Computed values

When TeSe (space group P3121) is calculated with r²SCAN+rVV10, the ΔEf is 0.0 eV/atom.

We ran r2SCAN on monoclinic Li5Hf13N16 (space group P2/m) and found that its ΔEf is -1.7 eV/atom.

When trigonal Li2HfN2 (space group P-3m1) is calculated with r2SCAN, the rigidity modulus is 129 GPa and the Young's modulus E is 298 GPa.

When triclinic KV15F48 (space group P-1) is calculated with r²SCAN+U, the mean atomic volume is 13 A^3/atom.

We ran r²SCANh on Zn12Sn12BiAs6P17 (space group P1) and found that its magnetic moment is 0.0 μ_B/atom.

When trigonal Zr2PTe2 (space group P-3m1) is calculated with r²SCAN+rVV10, the calculated E_gap is 0.0 eV.

When hexagonal ZnMoN2 (space group P6_3mc) is calculated with HSE06, the calculated smallest direct gap is 2.11 eV and the calculated Eg (with SOC) is 0.78 eV.

We ran HSE06 on triclinic Bi12AuTa3O28 (space group P1) and found that its calculated E_gap is 1.8 eV.